Calculated properties

[PBE] hexagonal Ga6Mn6Mg (P6/mmm) (remark: doubtful): net magnetic moment = 0.57 μB per atom
[PET-OMat-S (machine-learned potential)] tetragonal Cu2BaSe2 (I4/mmm): elastic constant C11 = 102.5 GPa, elastic constant C12 = 25.37 GPa, elastic constant C13 = 37.12 GPa, elastic constant C33 = 95.80 GPa, elastic constant C44 = -36.01 GPa
[PBE] SrCa2Cu3O6 (Cmmm): formation energy = -1.74 eV per atom
[LDA] hexagonal Al6CuNi (P-6m2), at p = 3 GPa: calculated band gap = 0.00 eV
[r2SCAN] monoclinic ordered Cd0.5Hg0.5S (Cm), under uniaxial strain of +0.5% in the [100] direction: lattice constant a = 15.50 Å, lattice constant b = 4.182 Å, lattice constant c = 7.233 Å, density = 6.055 g/cm³, mean distance to the nearest neighbour = 2.554 Å, shortest distance from Cd to its first shell of neighbours = 2.548 Å
[PBE] rhombohedral TiSi4C5 (R3m), (0001) in-plane biaxial strain of -1%: mean electron effective mass = 0.99 electron masses
[PBE] BaCd2P2 (P-3m1), -0.8% biaxial strain in the (0001) plane: volume = 25.8 Å³ per atom
[rev-vdW-DF2] orthorhombic ZnCuO2 (Pmma): volume = 12.5 Å³ per atom
[PBE+D3(BJ)] Mo4S4Se3Te (P3m1) (remark: doubtful: the gap is so narrow that the bands may be inverted): mean electron effective mass = 0.61 electron masses
[r2SCAN] cubic TiFeLaCaO6 (F-43m): net magnetic moment = 0.50 μB per atom
[r2SCAN] Ga3PAsSb (Imm2): hole mass (harmonic mean over directions) = 0.124 m_e
[PBE] gamma-tungsten(VI) oxide, (001) in-plane biaxial strain of +1.6%: mean electron effective mass = 0.70 electron masses [measured: unstrained WO3 (P21/c): electron mass 0.9 m_e (298 K, approximate value)]
[LDA] tetragonal TiLaO2S (P4/mmm), at p = 6 GPa: density of states within about 0.2 eV of the Fermi level = 0.344 states/eV per atom
[PBE] CdZn5S3Te3 (P3m1) (remark: doubtful: it includes the strain energy of another functional's geometry): formation energy = -0.51 eV per atom
[PBE0@PBE] monoclinic lithium tellurite (Cc), (100) in-plane biaxial strain of +0.5%: calculated band gap = 4.51 eV
[PBEsol] orthorhombic TaScLa2O7 (Cmmm): calculated smallest direct gap = 2.789 eV
[PBE+D3(BJ)] tetragonal lithium aluminum bromide (P-4m2) (remark: doubtful): hole mass (harmonic mean over directions) = 0.575 m_e
[rev-vdW-DF2] trigonal SnPbBr6 (P312) (remark: without LO-TO splitting): highest zone-center phonon frequency = 194 cm⁻¹
[PET-OMAD-S (machine-learned potential)] monoclinic ordered Ge0.5Si0.5SSe (C2), C2 site ordering, fraction of unlike pairs = 50%: formation energy = -0.41 eV per atom
[MACE-MPA-0 (machine-learned potential)] Pb3HfZr2O9 (Cmmm): volume = 14.8 Å³ per atom
[PET-OMAD-S (machine-learned potential)] monoclinic ordered Y3In0.5Ga0.5N4 (C2/m): bulk modulus = 164 GPa
[SevenNet-l3i5+D3(BJ) (machine-learned potential)] tetragonal ordered Hf0.25Zr0.75S2 (P-4m2) (remark: without LO-TO splitting): highest zone-center phonon frequency = 373 cm⁻¹
[GLLB-SC] MgS (Fm-3m), on the lattice of MgSe (remark: doubtful): mean electron effective mass = 0.24 electron masses
[LDA] orthorhombic ordered AlP0.5As0.25Sb0.25 (Pmm2), at p = 8 GPa (remark: without LO-TO splitting): highest zone-center phonon frequency = 464 cm⁻¹
[r2SCAN+D3(BJ)] triclinic Zr3Se2S4 (P-1), (001) in-plane biaxial strain of +1%: calculated smallest direct gap = 1.500 eV
[PBE] rhombohedral NiAgAsCl (R3m): density of states within about 0.2 eV of the Fermi level = 0.630 states/eV per atom, mean Fermi velocity = 3.187 10⁵ m/s
[PBE+D3(BJ)] orthorhombic ordered W0.75Mo0.25Se2 (Pmm2), (010) in-plane biaxial strain of -2%: lattice constant a = 3.212 Å, lattice constant b = 12.86 Å, lattice constant c = 5.563 Å, density = 9.246 g/cm³, mean distance to the nearest neighbour = 2.520 Å, shortest distance from Mo to its first shell of neighbours = 2.515 Å
[PBEsol] ScInGa2O6 (R3), +2% uniaxial strain along [1-100]: lattice constant a = 5.288 Å, lattice constant c = 13.72 Å, density = 6.013 g/cm³, mean distance to the nearest neighbour = 1.970 Å, shortest distance from In to its first shell of neighbours = 2.106 Å, longest distance from In to its first shell of neighbours = 2.275 Å
[RPBE] trigonal TaSiC2 (P3m1), P3m1 site ordering, fraction of unlike pairs = 25%: density of states within about 0.4 eV of the Fermi level = 0.236 states/eV per atom
[SCAN] monoclinic ordered Mg0.75Zn0.25O (P2_1/m): calculated smallest direct gap = 3.870 eV
[PBE] monoclinic TaZrHfN3 (P2_1/m): mean distance from the Ta site to its 6 nearest neighbours = 2.243 Å
[PET-OMat-S (machine-learned potential)] monoclinic ordered RuGe0.5Si0.5 (P2_1), under uniaxial strain of +1.5% in the [010] direction, other dimensions fixed (remark: without LO-TO splitting): highest zone-center phonon frequency = 403 cm⁻¹